| Compound | System | Theory | Remark | Result |
|---|---|---|---|---|
| gas-phase reaction InMe2(NHMe) → InHMe2 + HN=CH2 | - | transition-state theory on ωB97M-V//PBE0-D3(BJ) | not checked against measurements | log10(k∞/s⁻¹) at 200 °C -3.4; log10(k∞/s⁻¹) at 300 °C -0.5; log10(k∞/s⁻¹) at 400 °C 1.5 |
| anatase cell of 8 TiO2 units with 1 of its titanium atoms replaced by hafnium | epitaxial (001) film at -2% misfit strain, P-4 symmetry, undistorted anatase axes with a ≤ b, single-domain state at 0 K, strain held fixed | LDA | the same calculation in r2SCAN+rVV10 missed its lab check | average static permittivity ⟨εs⟩ 33.0; static εr perpendicular to the film surface 24.1; total (electronic + ionic) dielectric constant along a 37.5; εb(0) 37.5; static relative permittivity along the c axis 24.1 |